According to r2SCAN with HSE06 band edges, the Mo3Si/InAlAs2(110) interface (remark: this method failed a lab check: a barrier's change between two contacts on one III–V crystal; this method failed a lab check: a barrier's change between two nitrides or other such compounds on Si or Ge) has an n-SBH of 0.461 eV and a p-SBH of 0.899 eV.

According to HSE06 with r2SCAN's spin-orbit shift, Cu2WS4 on WSe2 has a calculated band gap Eg of WSe2 of 1.72 eV and a calculated band gap Eg of Cu2WS4 of 2.48 eV.

According to r2SCAN+rVV10, I41/amd ZrSiO4(110) on P42/mbc SeO2(100) has a W_sep of 0.444 J m-2, a smallest cross-interface atomic separation of 2.37 Å and an interface dipole potential step ΔV of 0.756 eV.

At the r2SCAN+rVV10 level, Au(001) bonded to GaPO4(01−12) (berlinite structure) (remark: this method failed a lab check: a work of adhesion's change between two substrates) shows a W_sep of 0.530 J m-2, a metal–substrate work of adhesion Wa (not exceeding 2σ_metal) of 0.534 J m-2 and a Young's contact angle of 128 deg.

At the HSE06 + SOC level, In0.0625Al0.9375N/Al0.0625Ga0.9375N on Al0.0625Ga0.9375N(0001) shows a conduction-band offset (Al0.0625Ga0.9375N minus In0.0625Al0.9375N) of -0.896 eV, a calculated band gap Eg of In0.0625Al0.9375N of 4.75 eV and a calculated band gap Eg of Al0.0625Ga0.9375N of 3.36 eV.

According to r2SCAN+rVV10 with HSE06 band edges, Au(111) on top of SrAu2O4(110) (remark: this method failed a lab check: a barrier's change between two metals on one substrate) has an n-SBH of 1.82 eV and a p-SBH of 1.31 eV.

According to r2SCAN+rVV10 with HSE06 band edges, YB6(110) on top of hexagonal CdS(11-20) (remark: this method failed a lab check: a barrier's change between two metals on one substrate) has an n-SBH of 0.309 eV and a p-SBH of 1.88 eV.

According to r2SCAN+rVV10 with HSE06 band edges, P63/mmc Zr(0001) on P-3m1 SnS2(0001) (remark: this method failed a lab check: a barrier's change between two metals on one substrate) has an n-SBH of 0.986 eV and a p-SBH of 1.30 eV.

At the r2SCAN+rVV10 with HSE06 band edges level, TiAlN2(001) [rock salt (100)] on top of AlP(110) (remark: this method failed a lab check: a barrier's change between two metals on one substrate) shows an n-SBH of 0.700 eV and a p-SBH of 1.57 eV.

At the r2SCAN+rVV10 with HSE06 band edges level, Ru(0001) on ZnO(10−10) (wurtzite structure) shows an n-SBH of 0.264 eV. Experimentally, Ru on ZnO has a Schottky barrier for electrons of 0.92 eV ((0001) face, organic clean, air exposed; ideality factor 1.0, I-V).

At the r2SCAN+rVV10 level, ordered Ga0.5Al0.5N (P3m1, trigonal) shows an enthalpy of formation of -1.19 eV per atom.

At the r2SCAN+rVV10 level, CaFI/ZrSe2 bilayer shows an interlayer binding energy of 11.1 meV/Å^2, an interlayer spacing of 3.64 Å and a potential step due to the interface dipole of -0.102 eV.

At the r2SCAN+rVV10 level, a film of Fe3Al(100) on TmIn3(100) shows a W_sep of 2.74 J m-2, a smallest cross-interface atomic separation of 2.65 Å and a work function difference (Fe3Al minus TmIn3) of -0.202 eV.

According to r2SCAN+rVV10 with HSE06 band edges, the GaS(0001)/InAs(110) heterojunction has a valence-band offset (GaS minus InAs) of -0.967 eV and a conduction-band offset (GaS minus InAs) of 1.02 eV.

At the r2SCAN+rVV10 level, a film of Zr(10-10) on ZnV2O6(001) (remark: this method failed a lab check: work of separation) shows a W_sep of 4.12 J m-2.

According to HSE06 with r2SCAN's spin-orbit shift, MgCl2 on WSeTe has a calculated band gap Eg of WSeTe of 1.49 eV and a calculated band gap Eg of MgCl2 of 7.44 eV.

At the r2SCAN+rVV10 level, a film of Fe(110) on OsSb2(010) shows a smallest cross-interface atomic separation of 2.45 Å and an interface dipole potential step ΔV of 0.358 eV.

According to r2SCAN+rVV10 with HSE06 band edges, ZrSe2/WTeSe bilayer has a conduction-band offset (ZrSe2 minus WTeSe) of -0.948 eV.

At the r2SCAN+rVV10 with HSE06 band edges level, Sr3SnO(110) on top of InAs(110) (remark: this method failed a lab check: a barrier's change between two metals on one substrate) shows an n-SBH of -0.592 eV and a p-SBH of 0.883 eV.

According to r2SCAN+rVV10, In(101) bonded to Ta-ended TaN(0001) (tungsten carbide structure) has a W_sep of 3.03 J m-2, a metal–substrate work of adhesion Wa (not exceeding 2σ_metal) of 1.03 J m-2, a Young's contact angle of 0 deg and an interfacial separation of 2.45 Å.

According to r2SCAN+rVV10, a film of PtS(100) on InN(0001)A has a W_sep of 1.93 J m-2, a smallest cross-interface atomic separation of 1.60 Å and an interface dipole potential step ΔV of 0.491 eV.

According to r2SCAN+rVV10 with HSE06 band edges, Ag(100)/ML WSi2N4 (remark: this method failed a lab check: a barrier's change between two contacts, against spectra) has an n-SBH of 0.642 eV and a p-SBH of 2.05 eV.

According to HSE06 with r2SCAN's spin-orbit shift, ZnPS3/SnSe2 bilayer has a calculated band gap Eg of SnSe2 of 1.45 eV and a calculated band gap Eg of ZnPS3 of 3.43 eV.

At the r2SCAN+rVV10 level, a film of K2MgH4(001) on Si(110), lattice match 2 shows a W_sep of 0.202 J m-2, a smallest cross-interface atomic separation of 3.25 Å and an interface dipole potential step ΔV of -1.20 eV.